Crystal  Symmetry  Method  Highest spin moment of any atom [μB]
hexagonal LiGd3GeS7  P6_3, #173  PBE+U  6.860